Sr2NiWO6 (I4/m), temperature: 300 by Boltzmann equation in PET-OMat, on a structure that the potential relaxed and DFT didn't (remark: without scattering by spins) → direction-averaged lattice thermal conductivity at 300 K from the phonon BTE with a machine-learning interatomic potential 1.95 W/(m·K), MLIP-BTE lattice thermal conductivity κL in the best-conducting direction at 300 K 2.43 W/(m·K), lowest directional lattice thermal conductivity at 300 K from the Boltzmann transport equation with a machine-learning interatomic potential 1.70 W/(m·K), κL,max/κL,min at 300 K (MLIP, BTE) 1.43, MLIP-BTE average κ_lat at 300 K with no isotope scattering 1.95 W/(m·K), lattice thermal conductivity κa at 300 K (Boltzmann transport, ML potential) 1.70 W/(m·K)
Ba2Ge5Si3O18(10-12) (P-6) by DFT-r2SCAN → E_surf 1.18 J/m^2
BaAu2SiSe4(0 1 0) (I222) by r²SCAN+rVV10 → VBM depth below vacuum 5.57 eV
BiP5 (P21) by DFT-r2SCAN → average volume per atom 22.5 Å^3/atom